AgAlS2 in Pna21 | r2SCAN meta-GGA | highest longitudinal piezoelectric constant e 0.35 C/m2 | maximum longitudinal piezoelectric strain coefficient 5.7 pC/N | maximum piezoelectric strain constant in shear 9.4 pC/N | unsigned hydrostatic piezo coefficient d_h 0.8 pC/N | maximum g_33 over all directions 80.4 mV m/N | (k_t²)_max 1.4 %